## InGa3BAs5 (space group R3m)
r2SCAN results
lattice constant a: 3.955 Å
lattice constant c: 48.89 Å
density: 5.335 g/cm³
mean distance to the nearest neighbour: 2.365 Å
shortest distance from Ga to its first shell of neighbours: 2.429 Å
longest distance from Ga to its first shell of neighbours: 2.450 Å